Crystal  Symmetry  Method  Mean Bader effective charge QB of V [e]  Mean Bader effective charge QB of Al [e]
D023-VAl3  I4/mmm  r2SCAN  0.01  0.00